Computed values

Formula, System, Method, Remark, Elastic stiffness constant C44 [GPa], Elastic stiffness constant C55 [GPa], Elastic stiffness constant C66 [GPa]
"polar orthorhombic (Pca21) HfO2 with La on 6.25% of the cation sites, Al on 6.25% of the cation sites and compensating vacancies on 3.12% of the O sites", "stress-free, one quasi-random Hf28La2Al2O62 cell, single domain, axis 1 the long one and 3 along the polarization as counted from fluorite", r²SCAN+rVV10, not checked against measurements; the polar phase is strongly distorted, 66, 57, 85
polar orthorhombic ZrO2 (space group Pca2₁), "(001) film at +3% biaxial strain, single domain, axis 1 the long one and 3 along the polarization as counted from fluorite", r²SCAN+rVV10, not checked against measurements, 79, 54, 86
"polar orthorhombic (Pca2_1) Hf0.5Zr0.5O2, La on 3.12% of cation sites, Sc on 3.12% of cation sites, compensating O vacancies on 1.56% of O sites", "stress-free, one quasi-random Hf15Zr15LaScO63 cell, single domain, axis 1 the long one and 3 along the polarization as counted from fluorite", DFT (r2SCAN), not checked against measurements, 87, 81, 114
"polar orthorhombic (Pca2_1) Hf0.5Zr0.5O2, Al on 6.25% of cation sites, Ge on 3.12% of cation sites, compensating O vacancies on 1.56% of O sites", "stress-free, one quasi-random Zr15Hf14Al2GeO63 cell, single domain, axis 1 the long one and 3 along the polarization as counted from fluorite", hybrid DFT (HSE06), not checked against measurements; the polar phase is strongly distorted, 74, 36, 87
polar orthorhombic HfO2 (space group Pca2₁), "(111) film at +1% biaxial strain, single domain, axis 1 the long one and 3 along the polarization as counted from fluorite", DFT (LDA), not checked against measurements, 94, 95, 138
polar orthorhombic (Pca21) Hf0.5Zr0.5O2 with La on 6.25% of the cation sites and compensating vacancies on 1.56% of the O sites, "(111) film at -3% biaxial strain, one quasi-random Hf15Zr15La2O63 cell, single domain, axis 1 the long one and 3 along the polarization as counted from fluorite", DFT (PBEsol), not checked against measurements, 74, 68, 102
polar orthorhombic (Pca21) ZrO2 with Sr on 3.12% of the cation sites and compensating vacancies on 1.56% of the O sites, "(001) film at +1% biaxial strain, one quasi-random Zr31SrO63 cell, single domain, axis 1 the long one and 3 along the polarization as counted from fluorite", DFT (r2SCAN), not checked against measurements, 79, 66, 97
polar orthorhombic Hf0.5Zr0.5O2 (space group 29) with cation-site In at 18.8% and compensating O vacancies on 4.69% of the O sublattice, "stress-free, one quasi-random Hf13Zr13In6O61 cell, single domain, axis 1 the long one and 3 along the polarization as counted from fluorite", DFT (r2SCAN), not checked against measurements; the polar phase is strongly distorted; a more distorted form of the stress-free polar phase is lower, 63, 55, 79
polar orthorhombic (Pca21) ZrO2 with Se on 1.56% of the anion sites, "stress-free, Zr32O63Se cell, single domain, axis 1 the long one and 3 along the polarization as counted from fluorite", hybrid DFT (HSE06), not checked against measurements, 83, 79, 115
Pca2₁ HfO2 with 6.25% Nb on cation sites and 3.12% N on anion sites, "stress-free, one quasi-random Hf30Nb2O62N2 cell, single domain, axis 1 the long one and 3 along the polarization as counted from fluorite", DFT (r2SCAN), not checked against measurements, 96, 90, 132
polar orthorhombic (Pca21) Hf0.5Zr0.5O2 with Gd on 12.5% of the cation sites and compensating vacancies on 3.12% of the O sites, "(111) film at -2% biaxial strain, one quasi-random Hf14Zr14Gd4O62 cell, single domain, axis 1 the long one and 3 along the polarization as counted from fluorite", DFT (LDA), not checked against measurements, 75, 77, 104
polar orthorhombic (Pca21) Hf0.5Zr0.5O2 with Ti on 6.25% of the cation sites, "(111) film at +1% biaxial strain, one quasi-random Hf15Zr15Ti2O64 cell, single domain, axis 1 the long one and 3 along the polarization as counted from fluorite", r²SCAN+rVV10, not checked against measurements, 86, 71, 119